- wurtzite AlN, Zr–Y defect pair (Zr_Al–Y_Al), charge -1, spin 1, about Cs symmetry, nucleus: Al with 4 N at 1.80 to 1.92 Å, 3.23 Å from the atom with the most spin, mean of 2 alike: r2SCAN on HSE06 geometries (remark: sensitive to the k-mesh; the isotropic part lacks core polarization) isotropic component of the aluminum-27 hyperfine interaction 10.3 MHz, axial part b of the aluminum-27 hyperfine interaction (A∥ = A_iso + 2b) 0.65 MHz
- α-quartz GeO2 (P3_121), Y–Al defect pair (Y_Ge–Al_Ge), charge -1, spin 1/2, about C1 symmetry, nucleus: Al with 4 O at 1.72 to 1.81 Å, part of the defect, 1.81 Å from the atom with the most spin: DD-PBE0 on HSE06 geometries (remark: the isotropic part lacks core polarization) isotropic component of the aluminum-27 hyperfine interaction -28.3 MHz, axial part b of the aluminum-27 hyperfine interaction (A∥ = A_iso + 2b) 1.34 MHz
- cubic Y2O3 (Ia-3), Ge–Al defect pair (Ge_Y–Al_Y), charge 0, spin 1/2, on the Y site with 6 O at a mean 2.28 Å and the Y site with 6 O at a mean 2.28 Å, about C1 symmetry, nucleus: Al with 4 O at 1.82 to 1.89 Å, part of the defect, 3.87 Å from the atom with the most spin: HSE (remark: this charge is never the stable one; the isotropic part lacks core polarization) isotropic component of the aluminum-27 hyperfine interaction 0.09 MHz, axial part b of the aluminum-27 hyperfine interaction (A∥ = A_iso + 2b) -0.24 MHz
- alpha-Al2O3, Cu–Ga defect pair (Cu_i–Ga_Al), charge 0, spin 1/2, about C3 symmetry, nucleus: Al with 6 O at 1.84 to 1.99 Å, 3.35 Å from the atom with the most spin, mean of 3 alike: DD-PBE0 on HSE06 geometries (remark: this charge is never the stable one; the isotropic part lacks core polarization) isotropic component of the aluminum-27 hyperfine interaction 3.51 MHz, axial part b of the aluminum-27 hyperfine interaction (A∥ = A_iso + 2b) 0.33 MHz
- bixbyite In2O3, Al–Al defect pair (Al_In–Al_In), charge +1, spin 1/2, on the In site with 6 O at a mean 2.18 Å and the In site with 6 O at a mean 2.19 Å, about C1 symmetry, nucleus: Al with 5 O at 1.84 to 1.95 Å, part of the defect, 2.85 Å from the atom with the most spin: PBEsol on HSE06 geometries (remark: the isotropic part lacks core polarization) isotropic component of the aluminum-27 hyperfine interaction -2.36 MHz, axial part b of the aluminum-27 hyperfine interaction (A∥ = A_iso + 2b) 0.38 MHz
- rutile SnO2 (P42/mnm), Al on Sn's site next to Al on Sn's site, charge 0, spin 1, about C1 symmetry, nucleus: Al with 6 O at 1.87 to 2.17 Å, part of the defect, 2.17 Å from the atom with the most spin: PBEsol on HSE06 geometries (remark: not a gapped ground state in this method; the isotropic part lacks core polarization) isotropic component of the aluminum-27 hyperfine interaction -7.14 MHz, axial part b of the aluminum-27 hyperfine interaction (A∥ = A_iso + 2b) 0.29 MHz